Calculated properties

Formula; Space group; System; Method; Computed band gap [eV]; experiment
α-quartz silicon dioxide; -; +1.2% shear strain between [11-20] and [0001]; DD-RSH-CAM; 10.76; unstrained SiO2 (quartz, P3121): band gap 9.0 eV (approximate)
Nb6Ta; I4/mmm; +1.6% biaxial strain in the (001) plane; DFT-HSE06; 0.00; -
MoN (molybdenum mononitride); P63/mmc; -; HSE12; 0.00; MoN (hexagonal, ordered, P63mc): band gap 0 eV (a metal, no gap)
CO2 (carbon dioxide); P42/mnm; -; evGW0@r2SCAN; 10.96; -
IrRu; P-3m1; -; rev-vdW-DF2; 0.00; -
tetrabasic lead sulfate (Pb5SO8); -; +2% biaxial strain in the (001) plane, other dimensions held; optB88-vdW; 2.49; -
Mn4N; Pm-3m; -; DFT-HSE06; 0.00; -
BiTaNa2O6; R3; -; sX-LDA; 2.37; -
B2 GaCo; Pm-3m; +1.5% biaxial strain in the (111) plane; OFR2; 0.00; -
Ni2PtTiGe2; P4mm; -; DFT-PBEsol; 0.00; -
GaAg2Co2Sb; P-6m2; -; MS1; 0.00; -
NbTa2N3; P-6; -; LAK; 0.00; -
NbZrLaO6; P-31c; on the lattice of LaTiNbO6; DD-PBE0; 5.91; -
Pt5Co3Ti; Imm2; -; OFR2; 0.00; -
Al7As3Sb4; R3m; -; DFT-HSE06; 1.12; -
Ge3In2Te6; R-3m; on the lattice of Ge3Bi2Te6; rev-vdW-DF2; 0.00; -